DFT results

formula  space group  case  measured  functional  remark  result
ZnHg2PbS4  I-42m  -  -  DFT (r2SCAN)  -  harmonic average of the effective mass of holes over crystal directions 0.715 m_0
Y2AgAsTe2  I-4m2  -  -  DFT-PBEsol  -  softest optical mode frequency at q = 0 (negative if unstable) 15.86 1/cm
La4O4TeS  Cmmm  -  -  r2SCAN+D4  -  average volume per atom 21.0 Å³/atom
MgAg2SnTe4  I-4  -1.2% uniaxial strain along [100]  -  hybrid DFT (HSE06)  -  calculated minimum direct energy gap 1.145 eV; E_strain 0.366 meV/atom; stress along the uniaxial loading direction (positive for tension) -0.282 GPa
PtLaSi3  I4mm  -  -  DFT-PBEsol  -  average DOS within approximately ±0.2 eV of the Fermi level 0.297 states/eV per atom
GaMnGe  P4/nmm  -  ordered moment 1.66 μB (Cu2Sb type, for Mn, M(I) site)  DFT-PBEsol  -  average DOS within approximately ±0.2 eV of the Fermi level 0.644 states/eV per atom; spin polarization near E_F -55.18 %; maximum local spin moment 1.772 μ_B
GaCuAuMg  F-43m  -  -  DFT (r2SCAN)  -  crystal density 9.559 g cm⁻³; average nearest-neighbour interatomic distance 2.714 Å; a-axis length 6.269 Å; average distance from the Au site to its 8 nearest neighbors 2.714 Å
Ag2Zn2In2Se3S3  P1  -  -  DFT-PBEsol  doubtful: it relaxed to a cell whose proportions differ from the given one's by over 8%  average volume per atom 23.8 Å³/atom
In3BP2As2  Amm2  -  -  r2SCAN+D4  -  calculated band gap 0.00 eV
Be4MgSe4Te  Imm2  -  -  PET-OMat-S (machine-learned potential)  without LO-TO splitting  maximum zone-center phonon frequency (no LO-TO splitting) 557 1/cm
Y2VIr3  R-3m  -  -  DFT-PBEsol  -  average DOS within approximately ±0.2 eV of the Fermi level 0.599 states/eV per atom; isotropic shear modulus μ (Hill approximation) 77.54 GPa; Young's modulus (Voigt–Reuss–Hill average) 205.0 GPa; C11 334.4 GPa; C12 114.0 GPa; C13 125.7 GPa
AuAg3S2  R32  -  -  PET-OMat-S (machine-learned potential)  -  isotropic shear modulus μ (Hill approximation) 5.79 GPa; Young's modulus (Voigt–Reuss–Hill average) 16.40 GPa; C11 46.79 GPa; C12 29.97 GPa; C13 24.80 GPa; C33 42.54 GPa
Y2NS  R3m  -  -  hybrid DFT (HSE06)  -  average volume per atom 17.7 Å³/atom
AlLaSeS  Pm  -  -  PBEsol+D3  doubtful: the cell and its end members may not have kept one structure  E_mix (ref. LaAlSe2 and LaAlS2, both Pmn21) 20.40 meV/atom
La4Ag3Zn  P4/mmm  -  -  hybrid DFT (HSE06)  without LO-TO splitting  maximum zone-center phonon frequency (no LO-TO splitting) 117 1/cm
Pb5S4Se  R3m  -  -  MACE-MPA-0 (machine-learned potential)  without LO-TO splitting  maximum zone-center phonon frequency (no LO-TO splitting) 240 1/cm
Ga5Sb2As3  Cm  -  -  PET-OMAD-S (machine-learned potential)  -  average volume per atom 24.9 Å³/atom
SnRu3CaGe  P-6m2  -  -  DFT (r2SCAN)  -  calculated band gap 0.00 eV
ZnIr2S4  Fd-3m  -  -  LAK  -  calculated minimum direct energy gap 1.506 eV
Ga3BNSb3  Amm2  with the lattice vectors of Ga3BNAs3  -  PET-OMAD-S (machine-learned potential)  without LO-TO splitting  maximum zone-center phonon frequency (no LO-TO splitting) 738 1/cm
InHg2RbSe4  I222  -  -  DFT (r2SCAN)  -  crystal density 5.825 g cm⁻³; average nearest-neighbour interatomic distance 2.640 Å; a-axis length 6.940 Å; unit cell dimension b 8.330 Å; lattice parameter c 9.046 Å; average distance from the Rb site to its 8 nearest neighbors 3.661 Å
stannite copper cadmium tin selenide  I-42m  (100)-plane biaxial strain: -3.6%, cell clamped out of plane  -  DFT (r2SCAN)  -  average nearest-neighbour interatomic distance 2.409 Å; minimum first-shell coordination distance d_min of Se 2.357 Å; maximum first-shell Se–neighbour separation r_max 2.598 Å
YTeBr  Pmmn  +1% biaxial strain in the (001) plane  -  evGW0@PBEsol  -  calculated band gap 2.56 eV
Au2Nb5Hf  P-4m2  -  -  DFT-PBEsol  -  longitudinal sound speed in the polycrystalline material 4.848 km s⁻¹; aggregate shear-wave velocity V_S 2.445 km s⁻¹; Debye temperature Θ_D from the average sound velocity 313.1 K